DFT results

rhombohedral CdCN$_{2}$ (cadmium carbodiimide) [R$\bar{3}$m, No. 166], +1.6% (11$\bar{2}$0) biaxial strain, out-of-plane dimension fixed by DFT-r2SCAN → strain energy per atom 5.213 meV atom⁻¹, half-trace of the in-plane stress tensor (compression negative) 4.106 GPa
cubic ScPdCdZn [F$\bar{4}$3m, No. 216], constrained to the ScPdAuZn lattice by DFT-r2SCAN → mean NN distance 2.780 Å, ⟨d$_{NN}$⟩ (Cd site, 8-fold coordination) 2.780 Å
cubic Ba$_{2}$TiSnO$_{6}$ [Fm$\bar{3}$m, No. 225] by DFT-r2SCAN → mean atomic volume 13.4 Å^3/atom
tetragonal CsRbZnTe [I$\bar{4}$m2, No. 119] by DFT-PBEsol → mean high-frequency relative permittivity 6.803, orientationally averaged refractive index in the long-wavelength limit 2.608, refractive index difference n$_{e}$ − n$_{o}$ -0.001
orthorhombic Zr$_{4}$RuCu [Cmmm, No. 65], +0.5% isotropic strain within the (100) plane by DFT-HSE06 → computed energy band gap 0.00 eV
tetragonal Ta$_{2}$VMo$_{3}$ [P4/mmm, No. 123] by DFT-r2SCAN → volumetric mass density 12.21 g cm⁻³, mean NN distance 2.728 Å, unit-cell parameter a 3.169 Å, unit-cell parameter c 9.487 Å, ⟨d$_{NN}$⟩ (V site, 8-fold coordination) 2.694 Å
trigonal La$_{2}$Zn$_{3}$NiAl$_{2}$ [P3m1, No. 156] by DFT-PBEsol → enthalpy of formation -0.37 eV/atom
PdSn4 [Ccce], on the lattice of AuSn4 by MACE-MPA-0 (machine-learned potential) → lowest optical-branch frequency at the BZ center (negative for an imaginary mode) 35.00 cm⁻¹
cubic MgRh$_{2}$In [Fm$\bar{3}$m, No. 225] by PET-OMAD-S (machine-learned potential) → polycrystalline longitudinal sound velocity 5.129 km s⁻¹, transverse acoustic velocity v$_{T}$ in polycrystalline form 2.828 km s⁻¹, θ$_{D}$ from the mean sound velocity 376.9 K
trigonal MgBeZn$_{2}$O$_{4}$ [P3m1, No. 156] by DFT-PBEsol → enthalpy of formation -1.98 eV/atom
cubic Ni$_{3}$Rh [Pm$\bar{3}$m, No. 221] by LDA (VWN) → density of electronic states g(E) within roughly 0.2 eV on either side of the Fermi level 1.871 states/eV per atom, avg. Fermi velocity v$_{F}$ 2.244 10⁵ m/s, spin polarization near the Fermi level -36.99 %, maximum atom-resolved spin moment 0.602 Bohr magnetons
monoclinic In$_{5}$P$_{2}$As$_{3}$ [Cm, No. 8] by DFT-HSE06 → enthalpy of formation -0.35 eV/atom
LuTiSbO6 [P312] by vdW-DF2 → arithmetic mean of the Voigt and Reuss shear moduli 73.66 GPa, Hill-averaged Young's modulus 188.6 GPa, elastic modulus C$_{11}$ 271.7 GPa, elastic modulus C$_{12}$ 118.7 GPa, elastic modulus C$_{13}$ 92.55 GPa
GeSiC [P3m1], at 3 GPa by HSE12s+SOC → computed energy band gap 0.00 eV
orthorhombic YPdCdGe$_{2}$ [F222, No. 22] by AM05 → mean atomic volume 19.0 Å^3/atom
triclinic C$_{4}$F$_{12}$P$_{2}$ [P$\bar{1}$, No. 2] by DFT (LDA) (remark: doubtful) → CBM effective mass 3.84 m_0